First-principles data

DFT (r2SCAN) gives the (31-44) TB in h.c.p. Ti (remark: not checked against measurements) an ideal work of cleavage of the bulk crystal on the GB planes of 4.16 J m-2.